| crystal | functional | remark | activation energy (Ea) relative to the adsorbed reactant state [eV] |
|---|---|---|---|
| the reaction Mo(CO)2* → Mo(CO)* + CO* on Mo/N-terminated β-Mo2N(001) | optB88-vdW//rev-vdW-DF2 | the same calculation in rev-vdW-DF2 missed its lab check; the surface itself rearranges; the saddle has no imaginary mode on a rigid slab | 1.00 |